Formula & Space group & Case & Method & Remark & Result \\
\hline
tetragonal Al1 Fe1 Ge1 & No. 107 & - & PBEsol+DMFT & - & long-time d-shell moment in the paramagnet (maximum over sites) 0.723 μB; maximum equal-time d-shell moment 1.766 μB \\
rhombohedral Al2 Fe1 La1 O6 & No. 146 & neutral Al vacancy (V$_\text{Al}$) (site 1 of 2), 40-atom host supercell & PBEsol+DMFT & not the ground state & long-time d-shell moment in the paramagnet (maximum over sites) 4.498 μB; maximum equal-time d-shell moment 4.549 μB \\
monoclinic Mn1 S6 Ta2 & No. 12 & - & PBEsol+DMFT & - & long-time d-shell moment in the paramagnet (maximum over sites) 1.421 μB; maximum equal-time d-shell moment 2.148 μB; quasiparticle mass renormalisation 2.892 \\
tetragonal Cu1 Mn1 Ti4 & No. 123 & - & PBEsol+DMFT & - & long-time d-shell moment in the paramagnet (maximum over sites) 0.419 μB; maximum equal-time d-shell moment 1.869 μB \\
tetragonal As1 Co2 P1 Sr1(100) surface & No. 107 & 5.7 Å thick film & PBEsol+DMFT & - & long-time d-shell moment in the paramagnet (maximum over sites) 0.466 μB; maximum equal-time d-shell moment 1.426 μB; quasiparticle mass renormalisation 1.539 \\
W4Mo & I4/m & (100) surface, 7.0 Å film & PBEsol+DMFT & - & long-time d-shell moment in the paramagnet (maximum over sites) 0.102 μB; maximum equal-time d-shell moment 1.768 μB; quasiparticle mass renormalisation 1.036 \\
rhombohedral Au1 Mn2 N1 & No. 166 & neutral Mn vacancy (V$_\text{Mn}$), 28-atom host supercell & PBEsol+DMFT & - & long-time d-shell moment in the paramagnet (maximum over sites) 4.045 μB; maximum equal-time d-shell moment 4.149 μB \\
hexagonal MgB$_2$ & - & Nb-on-Mg substitution (Nb$_\text{Mg}$), 25% Nb doping & PBEsol+DMFT & - & long-time d-shell moment in the paramagnet (maximum over sites) 0.193 μB; maximum equal-time d-shell moment 1.691 μB \\